DFT results

Task: estimate the r2SCAN+rVV10 result for LiCrP2S6 in C2/c, #15.
Answer: effective hole mass for density of states calculations 6.9 m_0, valence-band effective DOS at 300 K 4.5e+20 per cm³ and energy separation to the next valence band of the same spin 0.00 eV

Q: What does r2SCAN+rVV10 give for SnSeS in C2/m, #12?
A: The effective hole mass for density of states calculations is 1.5 m_0, the valence-band effective DOS at 300 K is 4.4e+19 per cm³ and the ΔE(VB1–VB2) is 0.24 eV.

Task: estimate the r2SCAN+rVV10 result for LiCl3 in P21/m.
Answer: effective hole mass for density of states calculations 6.9 m_0, valence-band effective DOS at 300 K 4.5e+20 per cm³ and ΔE(VB1–VB2) 0.13 eV

Q: What does r2SCAN+rVV10 give for C4H16I4N2O2Pb in P21/c, #14?
A: The effective hole mass for density of states calculations is 0.45 m_0, the valence-band effective DOS at 300 K is 7.6e+18 per cm³ and the ΔE(VB1–VB2) is 0.32 eV.